Simulation summary

| compound | system | functional | remark | result |
|---|---|---|---|---|
| clean vicinal Si(001)-2×1 with rebonded SB steps | reaction SiH2Cl2(g) → SiHCl2* + H* (dissociative adsorption) at the two atoms of the upper terrace's last dimer (bare Si and bare Si), periodic surface cell, 4.73 nm² | transition-state theory on HSE06-D3(BJ)//r²SCAN+rVV10 | r2SCAN+rVV10 missed its lab check on barriers; the steps were kept buckled, though a level form with spins is lower in some methods | log₁₀ of the first-order rate constant for reaction from the adsorbed state, in s⁻¹, at 800 °C 10.0; log₁₀ of the first-order rate constant for reaction from the adsorbed state, in s⁻¹, at 1000 °C 10.3 |
| hydroxylated low-cristobalite SiO₂(101) with 4.9 non-geminal silanols per nm² | etch step (*NH)3SiF + HF(g) + H2O(g) → (*NH)2SiF2 + *NH2 + H2O(g) (HF breaking the Si-N back bond, with H2O as the proton's relay; NH in place of three of the site's O neighbours), 1.63 nm^2 surface supercell | transition-state theory on ωB97M-V//r²SCAN+rVV10 | r2SCAN+rVV10 missed its lab check on barriers; a lower path may exist | log10 of the first-order rate constant in s⁻¹ for reaction of the adsorbed reactant at 25 °C -11.2; log10 of the first-order rate constant in s⁻¹ for reaction of the adsorbed reactant at 250 °C -1.5; log10 of the first-order rate constant in s⁻¹ for reaction of the adsorbed reactant at 600 °C 3.5 |
| otherwise adsorbate-free Si(001)-(2×1) capped by one monolayer of Ge | reaction PHC(CH3)3* → PC(CH3)3* + H* (decomposition of an adsorbed fragment; the group's H moves to a surface Ge atom that is three or more bonds from its site, and its P atom bonds to a surface Ge atom that is two bonds from its site) at the two atoms of one dimer (Ge-PHC(CH3)3 and Ge-H), periodic surface cell, 2.36 nm² | transition-state theory on HSE06-D3(BJ)//r²SCAN+rVV10 | r2SCAN+rVV10 missed its lab check on barriers | common logarithm of the reaction rate constant over the barrier (s⁻¹) at T = 400 °C 2.4; common logarithm of the reaction rate constant over the barrier (s⁻¹) at T = 600 °C 4.8; common logarithm of the reaction rate constant over the barrier (s⁻¹) at T = 800 °C 6.3; common logarithm of the reaction rate constant over the barrier (s⁻¹) at T = 1000 °C 7.3 |